| Crystal | Symmetry | System | Functional | Remark | Result |
|---|---|---|---|---|---|
| CdSe3TeZn3 | R3m | Ag at the Cd position, 1 in 4 | r2SCAN meta-GGA | - | substitution energy 1.73 eV |
| Si8CGe7 | Pmm2 | - | HSE06 hybrid DFT | - | theoretical gap between filled and empty levels 0.171 eV |
| Co2Fe7(0001) slab | P-3m1 | 7.3 Å film | r2SCAN+rVV10 | - | density of states within about 0.2 eV of the Fermi level 0.652 states/eV per atom; spin polarisation near the Fermi level -52.96 %; largest spin moment on one atom 3.063 μB |
| Ga5P3Sb2(100) slab | Imm2 | 8.1 Å film | HSE06 hybrid DFT | - | theoretical band gap 1.61 eV |
| Ge3Si2 | I4_1/amd | neutral Si-on-Ge antisite defect (next to 4 Ge), 30-atom cell, Ge-rich | DFT-LDA | doubtful: it includes the strain energy of another functional's geometry | defect formation energy 0.00 eV |
| Pd5ScSi | P4/mmm | - | BEEF-vdW | - | density of states within about 0.4 eV of the Fermi level 0.204 states/eV per atom |
| Co4Ga | I4/m | - | DFT (PBEsol) | - | net moment 1.04 μB/atom |
| Ga2InSe2Te | Cm | 2D sheet, 2 layers | r2SCAN+D3(BJ) | doubtful | electron affinity 3.84 eV |